Computed values

Ca3La3Bi2Te4 (space group P-3m1) was studied in rev-vdW-DF2, where its mean atomic volume equals 34 Å³ per atom.
HgBa (space group Pm-3m, cubic) was studied in r2SCAN+rVV10, where its mean atomic volume equals 35 Å³ per atom.
Within r2SCAN+rVV10, Zn2GeP2Te (space group I-4m2, tetragonal) is found to have a mean atomic volume of 22 Å³ per atom.
Within r²SCAN, ScGaTi2Sn2Nb2O16 (space group P2) is found to have a mean atomic volume of 11 Å³ per atom.